formula & space group & case & theory & remark & surface energy [J/m2] \\
\hline
Hf-Ti-In compound Hf$_3$TiIn & Cmcm, No. 63 & (110) face, 8.1 Å thick film & HSE06 & doubtful: it includes the strain energy of another functional's geometry & 1.8 \\
Ni$_3$Sb (nickel antimonide) & Pm$\bar{3}$m, No. 221 & (111) face, 4.2 Å thick film & MACE-MPA-0 (machine-learned potential) & - & 1.1 \\
LaIrRhSnP (100) surface & P4/nmm, No. 129 & 4.1 Å thick film & HSE06 & doubtful: it includes the strain energy of another functional's geometry & 1.1 \\
Cs$_3$RbNa$_2$As$_2$ (cesium rubidium sodium arsenide) & P3m1, No. 156 & (11$\bar{2}$0) face, 8.1 Å thick film & r2SCAN & - & 0.3 \\
VMo & Pm-3m & (110) surface, 6.4 Å film & HSE06 & doubtful: it includes the strain energy of another functional's geometry & 3.2 \\
Ag-Cu compound AgCu$_3$ & P4/nmm, No. 129 & (001) face, 13.7 Å thick film & r2SCAN & - & 1.0 \\
Nb2V2C3 & C2/m & (001) surface, 14.9 Å film & SOGGA & doubtful: it includes the strain energy of another functional's geometry & 2.6 \\
Li2UBr6 & C2/m & (110) slab, 11.4 Å thick layer & PBEsol & - & 0.0 \\
Sc-Ni-Zn compound Sc$_3$NiZn$_2$ & Cmmm, No. 65 & (010) face, 20.6 Å thick film & WC & doubtful: it includes the strain energy of another functional's geometry & 1.5 \\
ScSeS (100) surface & P2$_1$, No. 4 & 14.7 Å thick film & r2SCAN & doubtful: differences from other cells or methods may come from unequal k-meshes, smearings or other settings & 0.6 \\
Mg3Pd2In & P4/mmm & (110) surface, 8.7 Å film & r2SCAN+SOC & - & 1.1 \\
Ag-Al compound Ag$_2$Al & P4/nmm, No. 129 & (001) face, 12.0 Å thick film & EAM (force field) & - & 1.1 \\
Mg-Zr-Ti compound MgZr$_2$Ti & P4/mmm, No. 123 & (110) face, 4.3 Å thick film & MACE-MPA-0 (machine-learned potential) & - & 1.3 \\
Na$_4$SnSe$_4$ (sodium tin selenide) & P$\bar{4}$2$_1$c, No. 114 & (001) face, 14.5 Å thick film & TM & doubtful: it includes the strain energy of another functional's geometry & 0.4 \\
Zr$_6$CN$_2$ (10$\bar{1}$0) surface & P$\bar{3}$1m, No. 162 & 19.6 Å thick film & r2SCAN & - & 2.0 \\
BaPdP & P-6m2 & (11-20) surface, 4.2 Å film & PBEsol & - & 0.9 \\
Y-Sc-Ga compound YScGa & P4/nmm, No. 129 & (100) face, 6.4 Å thick film & LDA & doubtful: it includes the strain energy of another functional's geometry & 1.4 \\
LaTiAlGe$_2$ (lanthanum titanium aluminum germanide) & I$\bar{4}$m2, No. 119 & (100) face, 10.2 Å thick film & mBEEF & doubtful: it includes the strain energy of another functional's geometry & 1.4 \\
Mg-Rh-Cu compound Mg$_4$Rh$_3$Cu & I4/mmm, No. 139 & (100) face, 8.7 Å thick film & HSE06 & doubtful: it includes the strain energy of another functional's geometry & 1.5 \\
CdHgS$_2$ (cadmium mercury sulfide) & P$\bar{4}$m2, No. 115 & (100) face, 18.6 Å thick film & SCAN+rVV10 & doubtful: it includes the strain energy of another functional's geometry & 0.4 \\
TiCrAs (titanium chromium arsenide) & P$\bar{6}$2m, No. 189 & (10$\bar{1}$0) face, 22.7 Å thick film & PBEsol & - & 2.3 \\
FeIr2Ni8 & C2/m & (110) surface, 10.3 Å film & vdW-DF & doubtful: it includes the strain energy of another functional's geometry & 2.4 \\
La5Cu4Zn & P4/mmm & (101) surface, 14.1 Å film & r2SCAN+rVV10 & - & 1.2 \\
VMoN$_2$ (vanadium molybdenum nitride) & P$\bar{6}$m2, No. 187 & (11$\bar{2}$0) face, 4.2 Å thick film & r2SCAN & - & 2.9 \\